Q: What does r²SCAN + spin-orbit coupling give for Lu3Os (Pnma) (r2SCAN structure, axes c < a < b)?
A: The ballistic conductance per unit area across the (001) plane is 0.187 ×10¹⁵ S/m², the ballistic conductance per unit area across the (100) plane is 0.176 ×10¹⁵ S/m², the ballistic conductance per unit area across the (010) plane is 0.209 ×10¹⁵ S/m², the ballistic conductance per unit area across the (110) plane is 0.188 ×10¹⁵ S/m², the ballistic conductance per unit area across the (101) plane is 0.187 ×10¹⁵ S/m² and the ballistic conductance per unit area across the (011) plane is 0.192 ×10¹⁵ S/m².

Q: What does r²SCAN+rVV10 give for rutile TiO2 ((001)-oriented film under +1% biaxial strain, space group I212121, axes of the ideal rutile cell with a ≤ b) (remark: this method missed its lab check; its symmetry isn't settled; r2SCAN+rVV10 missed a lab check of how strain shifts anatase's soft mode; undoped rutile TiO2 comes out much too soft)?
A: The soft-mode frequency along the a axis is 95 1/cm, the soft-mode frequency along the b axis is 95 1/cm, the frequency of the soft mode polarized along c is 108 1/cm, the relative contribution of the soft mode to the lattice dielectric constant along a is 0.12, the proportion of the ionic dielectric response along b arising from the soft phonon is 0.12 and the c-axis soft-mode contribution normalized to the c-axis ionic dielectric constant is 0.99.

Q: What does B3LYP-D4/C-PCM give for the fifth transition state in the aqueous cleavage of the Zr-O bond of Zr(OH)3-OZr(OH)3 (a cluster model of ZrO2) by H3PO4 (3 further explicit waters, etchant at 1 mol/L, a path on which the metal first binds the new group; at this point: Zr-O breaks)?
A: The interatomic distance r(Zr-O) for the bond to the departing group is 3.106 Å and the absolute value of the imaginary frequency is 109 1/cm.

Task: estimate the HSE06 on r²SCAN geometries result for InGaZnO4 (R3m) with Sb on 11.1% of the Zn sites (1.4×10²¹ cm⁻³) (crystal with Ga and Zn in separate layers, periodic array of neutral dopants, at the undoped r2SCAN lattice, no spin-orbit coupling) (remark: not checked against measurements).
Answer: computed intrinsic band gap of the host material 2.995 eV

Q: What does r2SCAN give for F at the asymmetric 52.2° grain boundary (3 -4 0)/(2 -11 10) (Σ75) in fcc Cu (lowest arrangement found, 8.34 solute atoms per nm²) (remark: the solute changed the boundary's structure)?
A: The minimum F-Cu internuclear distance is 1.96 Å, the average atoms-in-molecules (AIM) charge of the F solutes is -0.73 e and the mean atomic volume of the F solutes from Voronoi tessellation is 12.0 Å³.

Q: What does r²SCAN+rVV10 give for the reaction HfCpCl3 → Hf(C5H5)Cl2* + Cl* (HfCpCl3 = trichloro(cyclopentadienyl)hafnium) at a full inhibitor layer of (dimethylamino)trimethylsilane (bound by SiMe3(NMe2) → SiC5H14N* + ½ H2; 2.0 per nm²), less one molecule per cell, on clean W(110) (1.48 nm² surface unit cell) (remark: not checked against measurements)?
A: The reaction energy before product desorption, relative to the separated reactants is -3.18 eV.

Q: What does PBEsol give for anatase-phase TiO2 in which silicon replaces 1 of the titanium atoms in 8 formula units (epitaxial (001) film at -2% misfit strain, P-42m symmetry, undistorted anatase axes with a ≤ b, single-domain state at 0 K, strain held fixed) (remark: the same calculation in r2SCAN+rVV10 missed its lab check)?
A: The large-signal ε_r (E ⊥ film plane, ±1 MV/cm) is 25.8, the out-of-plane ΔP at 1 MV/cm is 2.19 μC/cm2 and the energy-storage density W at 1 MV/cm normal to the film is 1.10 J/cm³.

Q: What does r²SCAN on HSE06 geometries give for the Pt_Si defect in β-trisilicon tetranitride (charge -3, spin 1/2, about C1 symmetry, nucleus: Si with 4 N at 1.70 to 1.76 Å, 2.84 Å from the atom with the most spin)?
A: The integrated spin magnetization in the atom's Voronoi volume is 0.016 electrons.

Q: What does PBE0-D3(BJ) give for the gas-phase reaction ReF5 → ReF4 + F?
A: The ΔH_diss(298 K) of the bond is 376.1 kJ mol⁻¹ and the ΔS of reaction at T = 298 K and p = 1 bar is 134 J/(mol K).

Q: What does optB88-vdW//rev-vdW-DF2 give for BOC(CH3)(CHC(CH3)(O)) on Ni(111) (remark: the same calculation in rev-vdW-DF2 missed its lab check; some starts fell apart, so it may be short-lived)?
A: The formation energy w.r.t. BH3(g) + H2O(g) + CH4(g) + H2(g) is 2.54 eV.

Task: estimate the RPBE//rev-vdW-DF2 result for the reaction Ti(N(CH3)2)2Cl* → Ti(N(CH3)2)2* + Cl* on Al-terminated γ-TiAl(110) (remark: may include the slab's own magnetism).
Answer: forward barrier E_a,fwd, referenced to the adsorbed reactant 0.42 eV

Task: estimate the optB88-vdW//rev-vdW-DF2 result for the reaction SiCl2CH2CHCH2* → CH2CHCH2* + SiCl2* on Si-terminated IrSi(011) (axes b < a < c) (remark: the same calculation in rev-vdW-DF2 missed its lab check).
Answer: forward barrier E_a,fwd, referenced to the adsorbed reactant 0.71 eV

Q: What does HSE06 give for the As_O defect in cubic scandium(III) oxide (remark: a further charge may be stable; not checked against measurements)?
A: The most positive stable charge is 5 e and the lowest stable charge state is -1 e.

Task: estimate the r²SCAN+rVV10 result for t-ZrO2 (space group P42/nmc) co-doped with 12.5% Y and 6.25% Ge on cation sites plus 3.12% compensating V_O per O site (zero pressure, one Zr26Y4Ge2O62 SQS).
Answer: mean Born charge of yttrium 3.97 e, mean Born charge of zirconium 5.37 e, mean Born charge of germanium 3.87 e and mean Born charge of oxygen -2.63 e

Q: What does r2SCAN give for S substituting for Si at the (131) twin boundary in C54 TiSi2 (substituting for Si 0.4 Å from the boundary plane, one solute atom per 0.73 nm², with a the shortest axis and c the longest) (remark: not checked against measurements)?
A: The impurity segregation energy with respect to a substitutional lattice site in bulk TiSi2 (negative if bound) is -0.26 eV.

Task: estimate the r²SCAN ΔSCF on r²SCAN+rVV10 geometries result for a C atom (bonded to H, N and C, and to Ru of the surface; one of 2 alike) of intact adsorbed pyridine on clean Ru(0001) (areal coverage of 0.99 per square nanometer) (remark: its lab check passed, but had no case like this).
Answer: carbon 1s electron binding energy below the Fermi level after calibration against a single experimental peak 285.10 eV

Task: estimate the BEEF-vdW on rescaled rev-vdW-DF2 geometries result for substitutional F at the Ru site 4.2 Å below the Ru/Si-terminated (110) surface of CsCl-type RuSi (structural relaxation displaces fluorine from the site) (remark: the same calculation in rev-vdW-DF2 missed its lab check on pure metals).
Answer: reaction energy for substituting F for Ru, consuming HF(g) and yielding ½ H2(g) and Ru(s) 4.30 eV

Q: What does rev-vdW-DF2 + harmonic transition-state theory give for chlorine in-diffusion at the Al-terminated (001) surface of θ-CuAl2 (1.4 Cl nm⁻², initial state: lowest-energy site ≤ 2.15 Å deep, final state: lowest-energy site 2.15–4.3 Å deep) (remark: not checked against measurements)?
A: The log10 of the rate coefficient in 1/s at 200 °C is 5.6, the log10 of the rate coefficient in 1/s at 300 °C is 6.9 and the log10 of the rate coefficient in 1/s at 400 °C is 7.7.

Q: What does rev-vdW-DF2//r²SCAN+rVV10 give for the reaction O-H* + RuCpEt(CO)2 → O-RuEt(CO)2* + CpH (RuCpEt(CO)2 = dicarbonyl(cyclopentadienyl)(ethyl)ruthenium) at a full inhibitor layer of (dimethylamino)trimethylsilane (bound by SiMe3(NMe2) + H* → SiC3H9* + C2H7N; 2.8 per nm²) on amorphous SiO2 with 4.1 OH per nm² (1.45 nm² cell) (remark: not checked against measurements; one patch of a glass that a learned potential made; the slab has a lower form)?
A: The reaction energy before product desorption, relative to the separated reactants is 2.42 eV.

Q: What does ωB97M-V//ωB97X-D3(BJ) give for gaseous F2 (name: fluorine)?
A: The proportion of F 2p character in the vertically ionised molecular orbital is 100 % and the hole-orbital RMS radius (vertical ionisation) is 1.0 Å.

Q: What does r2SCAN give for a regular Si-O bond near the interface of Al2O3 on Si(001) (0.0 Å into the Si from interface 1, the upper (001) face of Si against Al2O3, total charge 0, reaction: Si-O + H2O → Si-OH + H-O) (remark: one path at one site in one model; the bonds that change differ from those named; not checked against measurements)?
A: The activation energy of the forward reaction is 2.14 eV, the back-reaction barrier, E_b,rev is 0.88 eV and the ΔE = E_final − E_initial is 1.26 eV.

Q: What does PBE0-D3(BJ) on r²SCAN+rVV10 geometries give for the reaction Si-F + NH3 → Si-NH2 + HF of one molecule with one Si-F bond in Si36F8O68 model of FSG (SiOF) containing 7 atom % F (arithmetic mean across 3 typical bonds) (remark: barely checked against measurements; the glass is a bond-switching model; probably about 0.2 eV too low, to judge by coupled cluster on molecules)?
A: The relative TS energy ΔE_TS (w.r.t. the gas-phase reactant and guest-free glass) is 0.90 eV and the energy barrier relative to the most stable pre-reaction complex at the bond is 1.31 eV.

Task: estimate the CCSD(T)//PBE0-D3(BJ) result for the gas-phase reaction AlH2(NEtMe) → AlH3 + MeN=CHMe (remark: not checked against measurements; the saddle lies below the separated products).
Answer: ΔH‡_298K for a single step 145.9 kJ mol⁻¹

Q: What does r²SCAN+rVV10 give for Pca2₁ ZrO2 with 6.25% Lu on cation sites, compensated by vacancies on 1.56% of O sites (zero external stress, single Zr30Lu2O63 SQS cell, concerted ferroelectric switching via tetragonal geometry) (remark: not checked against measurements)?
A: The polarization reversal barrier is 29.9 meV per formula unit, the E_reversed − E_initial (dopants fixed in place) is 8.7 meV per formula unit and the P_s along c (ΔP/2) is 48.8 μC/cm2.